First-principles data

| compound | symmetry | case | functional | remark | result |
|---|---|---|---|---|---|
| amorphous multicomponent oxide with In, Ga and Zn cations in a mole ratio of 2:1:2 | - | Zn atom (bonded to 4 O; 2.99 Å from the defect) at an O vacancy holding one H (charge -1; as H on metal; the missing O was bonded to 2 In and 2 Zn; nearest metals In at 2.2 Å, In at 2.2 Å, Zn at 2.5 Å, Zn at 2.9 Å and Zn at 3.0 Å) | DFT (r2SCAN) | not checked against measurements; a learned potential made the glass; it may ionize in a larger cell; metals trap two of the electrons, and in HSE06 such forms are almost never as stable as charge +1; includes a lasting rearrangement of the glass; without the cell's charged background, about 0.2 eV higher per unit of positive charge; with the core hole its sign may differ | ΔEB(Zn 1s, initial state) with respect to the pristine-film Zn average 0.21 eV; ΔEB(Zn 1s, initial state) with respect to the same site in the defect-free cell 0.36 eV |
| gas-phase dissociative electron attachment e⁻ + TaCl4(NHMe) → TaCl4⁻ + NHMe | - | - | B2GP-PLYP-D3(BJ)//ωB97X-D3(BJ) | not checked against measurements; a ground state's spin is unsure | reaction threshold energy from thermochemistry at 0 K 1.86 eV |
| a regular Ge-Ge bond near the interface of nitrided GeO2 on Ge(001) | - | 1.1 Å into the Ge from interface 2, total charge 0, reaction: Ge-Ge + H2 → Ge-H + H-Ge | DFT (r2SCAN) | one path at one site in one model; only H's modes are counted; not checked against measurements | ZPE(TS) − ZPE(initial state), H isotope -0.047 eV; zero-point energy of the transition state minus that of the reactant state, with deuterium -0.033 eV; zero-point energy correction to the reverse barrier for hydrogen -0.086 eV; ZPE(transition state) − ZPE(final state) for deuterium -0.061 eV; ΔE_ZPE (reaction, H) 0.039 eV; ZPE correction to the reaction energy (D) 0.028 eV |
| amorphous multicomponent oxide with In, Ga and Zn cations in a mole ratio of 2:1:3 | - | O atom (bonded to 3 In and 1 Zn; 3.22 Å from the defect) at an O vacancy (charge 0; the missing O was bonded to 1 In and 2 Zn; nearest metals In at 1.2 Å, Zn at 2.3 Å, Zn at 2.4 Å, In at 3.0 Å and Zn at 3.1 Å) | LAK on r²SCAN geometries | such values missed their lab check; a learned potential made the glass; includes a lasting rearrangement of the glass | ¹⁷O quadrupole coupling constant (C_Q) 2.57 MHz |
| Ge + Lu system (two neutral atoms in free space) | - | state: lowest found, ratio: interaction energy / unscreened nuclear repulsion energy | scalar-relativistic r²SCAN | not checked against measurements | Coulomb screening function at an internuclear distance of 0.8 Å 0.0111; Coulomb screening function at an internuclear distance of 0.9 Å 0.00760; Coulomb screening function at an internuclear distance of 1 Å 0.00529; Coulomb screening function at an internuclear distance of 1.1 Å 0.00369; Coulomb screening function at an internuclear distance of 1.2 Å 0.00256; Coulomb screening function at an internuclear distance of 1.3 Å 0.00177 |
| a-InGaO (In:Ga = 1:1) | - | O atom (bonded to 1 In and 2 Ga; 2.90 Å from the defect) at interstitial H (charge +1; as a hydroxyl; nearest metals In at 2.6 Å, Ga at 2.8 Å, In at 2.8 Å, Ga at 3.0 Å and Ga at 3.0 Å) | HSE06 on r²SCAN geometries | such values missed their lab check; a learned potential made the glass | ¹⁷O quadrupole coupling constant (C_Q) 5.99 MHz |
| amorphous SiO2 with 4.1 Si-CH3 per nm² | - | etch step (*O)2Si(CH3)2 + HF(g) → (*O)SiF(CH3)2 + *OH (HF breaking the Si-O back bond), at the Si that starts bonded to O at 1.64, O at 1.65, C at 1.84 and C at 1.85 Å, whose 1.65 Å bond breaks, 1.45 nm² cell | r²SCAN+rVV10 | one patch of a glass that a learned potential made; one site of one small amorphous model | calculated gap between the highest occupied and lowest unoccupied levels of the thin slab before reaction, including surface states 6.14 eV; calculated electronic gap of the thin slab model at the TS geometry, counting surface states 5.98 eV |
| gas-phase dissociative electron attachment e⁻ + IrMe(CO) → IrMe⁻ + CO | - | - | ωB97M-V//ωB97X-D3(BJ) | not checked against measurements | reaction threshold energy from thermochemistry at 0 K 0.91 eV |
| Zn(C2H5)2F adsorbed on the W (110) facet | - | - | r²SCAN+rVV10//rev-vdW-DF2 | the same calculation in rev-vdW-DF2 missed its lab check; an adsorbate has partly split; some starts fell apart, so it may be short-lived | formation energy referenced to solid Zn and gas-phase CH4, HF and H2 0.87 eV |
| the gas-phase ion-pair formation e⁻ + GaMe(PH3) → Ga(PH3)⁺ + CH3⁻ + e⁻ | - | - | ωB97M-V//ωB97X-D3(BJ) | not checked against measurements | reaction threshold energy from thermochemistry at 0 K 7.87 eV |
| dissociation of adsorbed Rh(C2H4) into adsorbed Rh and adsorbed C2H4 on the mixed Al/Rh-terminated RhAl(110) surface | - | - | rev-vdW-DF2 | this method puts whole depositions too far uphill | reaction energy with each species adsorbed separately 0.29 eV |
| Rh | Fm-3m | in uniaxial strain normal to (111), lateral lattice held | DFT (r2SCAN) | run without spin, though a magnetic state lies lower at the highest stress | bond length d of the most stretched Rh–Rh pair at a tensile strain of 0% 2.687 Å; bond length d of the most stretched Rh–Rh pair at a tensile strain of 1.2% 2.709 Å; bond length d of the most stretched Rh–Rh pair at a tensile strain of 3% 2.741 Å; bond length d of the most stretched Rh–Rh pair at a tensile strain of 6% 2.796 Å; bond length d of the most stretched Rh–Rh pair at a tensile strain of 9% 2.851 Å |
| SiH adlayer on the Si-terminated TaSi2 (10-12) facet | - | cell cross-section 1.53 nm^2 | rev-vdW-DF2 | - | work function for an areal density of 0.7 adsorbates per nm² 4.89 eV; mean net charge per adsorbate from Bader analysis, coverage 0.7 per nm² -0.21 e; work function for an areal density of 2.0 adsorbates per nm² 4.75 eV; mean net charge per adsorbate from Bader analysis, coverage 2.0 per nm² -0.19 e; work function for an areal density of 3.9 adsorbates per nm² 4.62 eV; mean net charge per adsorbate from Bader analysis, coverage 3.9 per nm² -0.20 e |
| a-InZnO (In:Zn = 1:2) | - | Zn atom (bonded to 4 O; 3.30 Å from the defect) at interstitial H (charge -1; as a hydroxyl; nearest metals Zn at 2.5 Å, Zn at 2.5 Å, In at 2.5 Å, Zn at 2.6 Å and Zn at 2.8 Å) | HSE06 on r²SCAN geometries | such values missed their lab check; a learned potential made the glass; metals trap two of the electrons, and in HSE06 such forms are almost never as stable as charge +1 | electric quadrupole interaction constant C_Q(⁶⁷Zn) -7.8 MHz |
| He + I system (two neutral atoms in free space) | - | head-on impact, CM-frame energies, lowest electronic state obtained | scalar-relativistic ωB97M-V | not checked against measurements | r_min(E = 1000 eV) 0.290 Å; r_min(E = 3000 eV) 0.1662 Å |
| hydroxylated α-Al2O3(0001) termination with 15.3 μ-OH/nm² | - | C atom (in C4H10Al; bonded to 3 H and C; one of 2 alike) of the adsorbed product of the step O-H* + AlEt3 → O-AlEt2* + C2H6, surface coverage 0.73 nm⁻² | r²SCAN on r²SCAN+rVV10 geometries | the product may have lower forms | Bader atomic charge q(C) in the electronic ground state 0.07 e; Bader atomic charge q(C) in the core-hole final state, hole charge counted -1.09 e; Bader electrons gained by the adsorbate upon core-hole creation (overestimates the charge transfer) 0.08; spread of initial-state C 1s binding-energy shifts over like sites (maximum minus minimum) 0.07 eV |
| HF + Sc(OH)2(OScF(OH)(H2O))(H2O) → ScF2(OH)(H2O) + Sc(OH)3(H2O) in aqueous solution | - | pure water as a continuum only, non-dissociated solutes at 1 mol/L | ωB97M-V/C-PCM//B3LYP-D4 | checked against only a few measurements | ΔG_rxn at 25 °C -21.5 kJ mol⁻¹ |
| CH3N(C)CHCHN(CH2)CH2* → CH2N(CH2)CHCH* + CH3NC* over Ni-terminated δ-Ni2Si (100) (b < a < c) | - | - | rev-vdW-DF2 | not checked against measurements | reaction energy with each species adsorbed separately -0.33 eV |
| amorphous multicomponent oxide with In, Ga and Zn cations in a mole ratio of 1:3:2 | - | Ga atom (neighbours O at 1.80, 1.84, 1.85 and 1.88 Å; nearest metal In at 3.01 Å), no defects, quench #5 | DFT (r2SCAN) | not checked against measurements; a learned potential made the glass | ΔEB(Ga 1s, initial state) with respect to the pristine-film Ga average 0.10 eV |
| the reaction Ti(NH3)Cl3* → TiCl3* + NH3* on N/Ti-terminated TiN(100) | - | - | optB88-vdW//rev-vdW-DF2 | the same calculation in rev-vdW-DF2 missed its lab check | forward activation barrier from the adsorbed reactant 0.74 eV |
| Co(0001) (clean surface) | - | surface Co atom (bonded to 9 Co, and to O of the adsorbate; 0.1 Å above the adsorbate-free surface's top heavy atom; one of 4 alike) beside reacted H2O2 (split into 2 × OH (on Co)), surface coverage 1.19 nm⁻² | r²SCAN ΔSCF on r²SCAN+rVV10 geometries | other products may be lower; about the mean of a spin-split line | ΔEB(Co 2p3/2) relative to the substrate line -0.09 eV; initial-state contribution to the Co 2p3/2 core-level shift relative to the substrate peak -0.14 eV; final-state relaxation term in BE(Co 2p3/2) − BE(substrate Co 2p3/2) 0.05 eV |
| monoanion [RuO2F3(H2O)]⁻ in water solution | - | distorted octahedral, triplet | B3LYP-D4/C-PCM with no outer waters | - | highest normal-mode frequency (harmonic) 3818 cm⁻¹ |
| first transition state for hydrolysis of the Si-Ge bond of the SiGe cluster model SiF3-GeH3 in aqueous solution | - | 3 further explicit waters, in pure water, associative path; at this point: Si-O forms and H transfer | ωB97M-V/SMD//B3LYP-D4 | - | Si-Ge WBO (bond to leaving group) 0.90; partial charge on the central Si from IAO population analysis 1.70 e; charge of the departing Ge atom in the intrinsic atomic orbital basis 0.15 e; Wiberg bond index of the forming Si–O bond 0.23 |
| a-SiOC (9 at.% C, H-free, Si42C10O64 supercell) | - | reaction Si-C + H2 → Si-H + H-C of one molecule with one Si-C bond, at one 1.98 Å bond picked for a low transition state and for a low product, with the attacked Si bonded to 3 O and 1 C, and the leaving C to 4 Si at angles of 108°, 108° and 120° to the bond | PBE0-D3(BJ) on r²SCAN+rVV10 geometries | not checked against measurements; the glass is a bond-switching model | energy of the unreacted molecule adjacent to the bond vs. the isolated molecule and guest-free glass -0.15 eV |